Simulation summary

A neutral Te monovacancy (next to 3 Ca and 3 Sr) in monoclinic Sr2Ca3LaTe6 [C2/m, No. 12] (36 atoms/cell) was studied in WC, where its average DOS within approximately ±0.4 eV of the Fermi level equals 0.331 states/eV per atom.
tetragonal Ta3Mo5 [P4/mmm, No. 123] was studied in HSE, where its average DOS within approximately ±0.4 eV of the Fermi level equals 0.466 states/eV per atom.